Task: estimate the r²SCAN result for SnRe3 (Pm-3n).
Answer: density of states within about 0.2 eV of the Fermi level 0.985 states/eV per atom